{"formula": "CaAg", "sg": "Cmcm", "case": "neutral Ca vacancy, 24-atom cell, Ca-rich", "xc": "DFT-r2SCAN", "E_form [eV]": 1.99}
{"formula": "MgZn3O4", "sg": "Amm2", "case": "neutral Mg-on-Zn antisite (site 1 of 2), 32-atom cell, from the pure elements", "xc": "DFT-PBEsol", "E_form [eV]": -2.41}
{"formula": "GaAl3N4", "sg": "R-3m", "case": "O_{i}[0] defect, 32-atom cell, chemical potentials of the pure elements", "xc": "revPBE", "remark": "doubtful: it includes the strain energy of another functional's geometry", "E_form [eV]": 2.67}
{"formula": "Cd2ZnTe3", "sg": "I-4m2", "case": "Zn_{Cd}[0] defect, 30-atom cell, chemical potentials of the pure elements", "xc": "PET-OMAD-S (machine-learned potential)", "E_form [eV]": -0.02}
{"formula": "wolframite InTaO4", "case": "V_{In}[0] defect, 24-atom cell, chemical potentials of the pure elements", "xc": "DFT-PBEsol", "E_form [eV]": 9.45}
{"formula": "Cd5ZnO6", "sg": "P-3m1", "case": "neutral Zn-on-Cd antisite (site 2 of 3), 36-atom cell, from the pure elements", "xc": "DFT (LDA)", "remark": "doubtful: it includes the strain energy of another functional's geometry", "E_form [eV]": -0.18}
{"formula": "ScAlO3", "sg": "R3c", "case": "neutral H interstitial, 70-atom cell, from the pure elements", "xc": "RPBE", "remark": "doubtful: it includes the strain energy of another functional's geometry", "E_form [eV]": 3.58}
{"formula": "MoW2S6", "case": "V_{Mo}[0] defect in a sheet, 36-atom cell, chemical potentials of the pure elements", "xc": "MACE-MPA-0 (machine-learned potential)", "E_form [eV]": 4.34}
{"formula": "InGaAl2O6", "sg": "Cm", "case": "In_{Al}[0] defect (site 2 of 2), 30-atom cell, chemical potentials of the pure elements", "xc": "DFT (LDA)", "E_form [eV]": 4.33}
{"formula": "HfNbN2", "sg": "P3m1", "case": "neutral N vacancy, 36-atom cell, from the pure elements", "xc": "DFT-PBEsol", "E_form [eV]": 3.31}
{"formula": "AlBSb2", "sg": "R3m", "case": "neutral B vacancy, 28-atom cell, from the pure elements", "xc": "DFT-PBEsol", "E_form [eV]": -1.37}
{"formula": "MoSi2", "sg": "Fmmm", "case": "Si_{Mo}[0] defect, in-plane strain: +0.75% biaxial, plane: (110), cell size: 27 atoms, μ_Si at the Si-rich limit", "xc": "DFT-PBE", "E_form [eV]": 3.58}
{"formula": "K2TiF6", "sg": "P-3m1", "case": "neutral F vacancy, 27-atom cell, from the pure elements", "xc": "DFT-r2SCAN", "remark": "doubtful: it includes the strain energy of another functional's geometry", "E_form [eV]": 5.43}
{"formula": "2H-SiC", "sg": "P63mc", "case": "neutral Li interstitial, 36-atom cell, Si-rich", "xc": "DFT (LDA)", "remark": "doubtful: it includes the strain energy of another functional's geometry", "E_form [eV]": 2.58}
{"formula": "Ga2AlAsSb2", "sg": "Cm", "case": "V_{As}[0] defect (site 2 of 2), 36-atom cell, chemical potentials of the pure elements", "xc": "DFT (LDA)", "remark": "doubtful: it includes the strain energy of another functional's geometry", "E_form [eV]": 3.17}
{"formula": "NbNiSi", "sg": "F-43m", "case": "Nb_{Ni}[0] defect, 24-atom cell, chemical potentials of the pure elements", "xc": "PET-OMat-S (machine-learned potential)", "E_form [eV]": 3.22}
{"formula": "TaNbMo2Al12", "sg": "Pmmm", "case": "V_{Al}[0] defect (site 2 of 6), 32-atom cell, chemical potentials of the pure elements", "xc": "DFT-r2SCAN", "E_form [eV]": 1.09}
{"formula": "Ga2AlN3", "sg": "Cmc2_1", "case": "V_{N}[0] defect (site 3 of 3), 24-atom cell, chemical potentials of the pure elements", "xc": "WC", "remark": "doubtful: it includes the strain energy of another functional's geometry", "E_form [eV]": 4.44}
{"formula": "cadmoselite (CdSe)", "case": "V_{Cd}[0] defect, 36-atom host supercell, Cd-rich regime", "xc": "LAK", "remark": "doubtful: it includes the strain energy of another functional's geometry", "E_form [eV]": 3.92}
{"formula": "TlBiSe2", "sg": "R-3m", "case": "Bi_{i}[0] defect, 28-atom cell, chemical potentials of the pure elements", "xc": "DFT-PBE", "E_form [eV]": 2.09}
{"formula": "Al4SbPAs2", "sg": "Pm", "case": "As_{P}[0] defect, 32-atom cell, chemical potentials of the pure elements", "xc": "DFT-r2SCAN", "E_form [eV]": 0.10}
{"formula": "beta-Ge3N4", "case": "N_{i}[0] defect, 28-atom host supercell, Ge-rich regime", "xc": "DFT-PBEsol", "E_form [eV]": 4.49}
{"formula": "2H-AlN", "case": "H_{i}[0] defect, 48-atom host supercell, Al-rich regime", "xc": "DFT-r2SCAN", "E_form [eV]": 2.98}
{"formula": "Ti5CN4", "sg": "C2/m", "case": "neutral Ti vacancy (next to 6 N), 30-atom cell, from the pure elements", "xc": "MS2", "remark": "doubtful: it includes the strain energy of another functional's geometry", "E_form [eV]": 3.49}
{"formula": "Mg6LuSc", "sg": "P-6m2", "case": "V_{Mg}[0] defect (site 1 of 2), 24-atom cell, chemical potentials of the pure elements", "xc": "revPBE", "remark": "doubtful: it includes the strain energy of another functional's geometry", "E_form [eV]": 1.39}
{"formula": "Al2Ni", "sg": "P-3m1", "case": "H_{i}[0] defect, 27-atom host supercell, Ni-rich regime", "xc": "DFT-PBEsol", "E_form [eV]": 0.15}
{"formula": "TaMoS4", "sg": "P-6m2", "case": "neutral Ta vacancy, 24-atom cell, from the pure elements", "xc": "DFT-PBEsol", "remark": "doubtful: it includes the strain energy of another functional's geometry", "E_form [eV]": 5.51}
{"formula": "Ni20B6Sn3", "sg": "Fm-3m", "case": "V_{B}[0] defect, 29-atom cell, chemical potentials of the pure elements", "xc": "DFT-PBEsol", "remark": "doubtful", "E_form [eV]": 1.95}
{"formula": "In3GaSe3S", "sg": "P3m1", "case": "Se_{S}[0] defect, 32-atom cell, chemical potentials of the pure elements", "xc": "r2SCAN+D3(BJ)", "E_form [eV]": 0.18}
{"formula": "ZrPtSi2", "sg": "Pmn2_1", "case": "V_{Pt}[0] defect, 32-atom cell, chemical potentials of the pure elements", "xc": "MACE-MPA-0 (machine-learned potential)", "E_form [eV]": 1.75}
{"formula": "IrWO5", "sg": "Amm2", "case": "Ir_{W}[0] defect, 28-atom cell, chemical potentials of the pure elements", "xc": "DFT-r2SCAN", "E_form [eV]": 5.59}
{"formula": "Ga5P4As", "sg": "Cm", "case": "As_{P}[0] defect (site 3 of 4), 30-atom cell, chemical potentials of the pure elements", "xc": "DFT-PBEsol", "E_form [eV]": 0.22}